Computed values

compound & case & theory & remark & Bader charge of the attacked As [e] & Bader charge of the leaving Se [e] & Bader charge of the molecule's N [e] & Bader charge of the transferred H [e] \\
\hline
glassy As$_2$Se$_3$ & reaction As-Se + NH3 → As-NH2 + H-Se of one molecule with one As-Se bond, molecule alongside, prior to cleavage of one 2.46 Å bond chosen for its low-lying saddle point, between the attacked As (bonded to 3 Se) and the leaving Se (bonded to 2 As, angle at Se 91°) & r2SCAN+rVV10 & a learned potential made the glass & 0.50 & -0.35 & -1.22 & 0.40 \\